First-principles data

Calculations on an O atom in an interstitial site of the asymmetric 64° (8 -9 1 12)/(3 2 -5 -18) GB in hcp Ru (site ranked 30 of 159 from the most stable by a learned potential, 0.8 solute atoms per nm²) with RPBE (remark: not checked against measurements) yield a solute segregation energy with respect to the most stable solute site in bulk Ru (negative for attraction) of -1.71 eV.